DFT-r2SCAN gives Ir2TiGa (Fm-3m) a near-Fermi-level density of states (DOS, window half-width ≈ 0.2 eV) of 1.225 states/eV per atom and an average band velocity magnitude at E$_F$ of 1.943 10⁵ m/s.
DFT (LDA) predicts that orthorhombic Au$_6$InSb (Pmm2, No. 25) (+3% uniaxial strain along [100], other dimensions held) (remark: doubtful: the k-mesh, or the interpolation on it, may be too coarse) has a near-Fermi-level density of states (DOS, window half-width ≈ 0.2 eV) of 0.313 states/eV per atom.
OFR2 predicts that L12 PdCu$_3$ (Pm$\bar{3}$m, No. 221) has a near-Fermi-level density of states (DOS, window half-width ≈ 0.2 eV) of 0.385 states/eV per atom and an average band velocity magnitude at E$_F$ of 6.920 10⁵ m/s.
DFT-PBEsol predicts that orthorhombic HfZrCo$_2$Zn$_2$ (Amm2, No. 38) has a near-Fermi-level density of states (DOS, window half-width ≈ 0.2 eV) of 0.564 states/eV per atom.